Simulation summary

Q: What does EAM (force field) give for Cu<sub>7</sub>Ag (R-3m, no. 166) (remark: without LO-TO splitting)?
A: The maximum zone-center phonon frequency (no LO-TO splitting) is 268 cm⁻¹.

Q: What does GGA-PBEsol give for Zr7C3N4 (R-3m)?
A: The atomic volume is 12.2 Å³/atom.

Q: What does PET-OMat-S (machine-learned potential) give for Ir<sub>2</sub>FeIn (Fm-3m, no. 225) (remark: without LO-TO splitting)?
A: The maximum zone-center phonon frequency (no LO-TO splitting) is 196 cm⁻¹.

Task: estimate the MACE-MPA-0 (machine-learned potential) result for IrAgCu2Al4 (P3m1).
Answer: compression modulus 123 GPa

Q: What does mTASK give for Al<sub>4</sub>GaN<sub>5</sub> (I4/m, no. 87) (uniaxial strain ε = -1.5% along [100]) (remark: doubtful)?
A: The average electron effective mass is 0.58 m_e.

Task: estimate the mBEEF result for triclinic MnC18N5H16O4 (P-1, triclinic) (+1.5% uniaxial strain along [001]) (remark: doubtful).
Answer: harmonic mean of the directional hole effective masses 1.452 m_e

Task: estimate the PBEsol+DMFT result for In<sub>5</sub>CoFe<sub>4</sub> (P4/mmm, no. 123).
Answer: largest paramagnetic-state d-shell local moment at long times 1.571 μB, maximum equal-time d-shell moment 2.178 μB and quasi-particle mass in units of the bare band mass 3.220

Task: estimate the GGA-PBEsol result for CaAg6Ge2 (P4/mmm) (on the lattice of CaAg6Sn2).
Answer: compression modulus 47 GPa